Computed values

According to optB88-vdW//rev-vdW-DF2, the reaction SiH3CH3* → CH3* + SiH3* on Co/Si-terminated CoSi(100) precovered with 3.2 Me-amd per nm² (1.56 nm² cell, Me-amd: N,N'-dimethylacetamidinate) (remark: not checked against measurements; it may split as it lands; the layer has a lower arrangement that the search missed) has a reaction energy at infinite separation of the adsorbed species of -0.11 eV.